Calculated properties

Crystal & Symmetry & lab value & Functional & Result \\
\hline
Sc2FePd intermetallic & Fm-3m, no. 225 & - & r2SCAN meta-GGA & ρ_calc 6.16 g/cm³; cohesive energy Ec 4.59 eV/atom; electronic density of states at the Fermi level N(EF) 0.587 per eV per atom \\
cesium rubidium potassium iodide (Cs2RbKI4) & R-3m, no. 166 & - & r²SCAN+rVV10 & ρ_calc 3.66 g/cm³; decomposition energy ΔEd (compound minus competing phases) 25 meV/atom; cohesive energy Ec 2.87 eV/atom \\
K2LiAlH3F3 & R3m, no. 160 & - & r²SCAN+rVV10 & ρ_calc 2.43 g/cm³; decomposition energy ΔEd (compound minus competing phases) 12 meV/atom; cohesive energy Ec 3.64 eV/atom \\
scandium zirconium nitride (Sc2ZrN) & P6_3/mmc, no. 194 & - & r2SCAN meta-GGA & ρ_calc 4.55 g/cm³; cohesive energy Ec 5.66 eV/atom; electronic density of states at the Fermi level N(EF) 0.665 per eV per atom \\
strontium tin sulfide (SrSnS3) & Pnma, no. 62 & - & r²SCAN+rVV10 & ρ_calc 4.45 g/cm³; decomposition energy ΔEd (compound minus competing phases) -23 meV/atom; cohesive energy Ec 4.27 eV/atom \\
Li2SnGeO4 & Cm, no. 8 & - & r2SCAN meta-GGA & ρ_calc 4.59 g/cm³; cohesive energy Ec 4.57 eV/atom \\
SnTaO3F & Cc, no. 9 & - & r²SCAN+rVV10 & ρ_calc 7.20 g/cm³; decomposition energy ΔEd (compound minus competing phases) 16 meV/atom; cohesive energy Ec 6.19 eV/atom \\
Nd2SbTe3 & P42/nmc & - & r²SCAN+rVV10 & ρ_calc 7.28 g/cm³; decomposition energy ΔEd (compound minus competing phases) 4 meV/atom; electronic density of states at the Fermi level N(EF) 0.14 per eV per atom \\
GeS & Cmcm & GeS (Pnma): cohesive energy 715 kJ/mol (heats of formation); GeS (amorphous): density 3.31 g/cm³ & r²SCAN+rVV10 & ρ_calc 3.63 g/cm³; decomposition energy ΔEd (compound minus competing phases) 28 meV/atom; cohesive energy Ec 3.84 eV/atom \\
Li6AgSi2 & P-3m1 & - & r2SCAN meta-GGA & ρ_calc 2.56 g/cm³; cohesive energy Ec 2.57 eV/atom; electronic density of states at the Fermi level N(EF) 0.244 per eV per atom \\
tantalum ruthenium hydride (TaRu3H) & Pm-3m, no. 221 & - & r2SCAN meta-GGA & ρ_calc 13.41 g/cm³; decomposition energy ΔEd (compound minus competing phases) -29 meV/atom; electronic density of states at the Fermi level N(EF) 0.80 per eV per atom \\
MgNiZnSn & F-43m & - & r2SCAN meta-GGA & ρ_calc 6.89 g/cm³; decomposition energy ΔEd (compound minus competing phases) 259 meV/atom; cohesive energy Ec 2.76 eV/atom; electronic density of states at the Fermi level N(EF) 0.32 per eV per atom \\
strontium tantalum vanadium oxide (SrTa2V2O11) & Cm, no. 8 & - & r2SCAN meta-GGA & ρ_calc 5.09 g/cm³; decomposition energy ΔEd (compound minus competing phases) -4 meV/atom; cohesive energy Ec 6.61 eV/atom \\
sodium thallium chromium oxide (NaTlCr2O8) & I-4, no. 82 & - & r2SCAN meta-GGA & ρ_calc 5.38 g/cm³; decomposition energy ΔEd (compound minus competing phases) 43 meV/atom; cohesive energy Ec 4.35 eV/atom \\
SrAu2Ga5 intermetallic & P4mm, no. 99 & - & r²SCAN+rVV10 & ρ_calc 8.64 g/cm³; decomposition energy ΔEd (compound minus competing phases) -5 meV/atom; cohesive energy Ec 3.55 eV/atom; electronic density of states at the Fermi level N(EF) 0.34 per eV per atom \\
ordered Ge0.5Si0.5O2 & P-42_1m, no. 113 & - & r2SCAN meta-GGA & ρ_calc 2.97 g/cm³; decomposition energy ΔEd (compound minus competing phases) 66 meV/atom; cohesive energy Ec 5.67 eV/atom \\
rubidium uranium zirconium oxide (Rb2UZrO6) & Fm-3m, no. 225 & - & DFT-LDA & ρ_calc 6.82 g/cm³ \\
MoB2 & P63/mmc & MoB2 (AlB2 type, P6/mmm): density 7780 kg/m³; MoB2 (phase not stated): cohesive energy 446.1 kcal/mol (derived from formation enthalpy at 298 K) & r2SCAN meta-GGA & ρ_calc 6.84 g/cm³; cohesive energy Ec 6.35 eV/atom; electronic density of states at the Fermi level N(EF) 0.168 per eV per atom \\
Th2Sc intermetallic & I4/mmm, no. 139 & - & DFT (PBEsol) & ρ_calc 9.93 g/cm³; electronic density of states at the Fermi level N(EF) 1.30 per eV per atom \\
K4MgGa5 intermetallic & Imm2, no. 44 & - & r2SCAN meta-GGA & ρ_calc 3.03 g/cm³; decomposition energy ΔEd (compound minus competing phases) 34 meV/atom; cohesive energy Ec 2.10 eV/atom; electronic density of states at the Fermi level N(EF) 0.34 per eV per atom \\
ScCo2Zn3 & Cmmm & - & r2SCAN meta-GGA & ρ_calc 6.87 g/cm³; decomposition energy ΔEd (compound minus competing phases) 97 meV/atom; cohesive energy Ec 3.12 eV/atom; electronic density of states at the Fermi level N(EF) 0.49 per eV per atom \\
CsY(SO3)2 & Pa-3, no. 205 & - & r2SCAN meta-GGA & ρ_calc 3.92 g/cm³; decomposition energy ΔEd (compound minus competing phases) 104 meV/atom; cohesive energy Ec 4.95 eV/atom \\
Zr2CN & R-3m, no. 166 & - & r²SCAN+rVV10 & ρ_calc 6.91 g/cm³; decomposition energy ΔEd (compound minus competing phases) -3 meV/atom; cohesive energy Ec 7.68 eV/atom; electronic density of states at the Fermi level N(EF) 0.24 per eV per atom \\
niobium phosphide (NbP3) & Pnma, no. 62 & - & DFT (PBEsol) & ρ_calc 4.52 g/cm³; electronic density of states at the Fermi level N(EF) 0.46 per eV per atom \\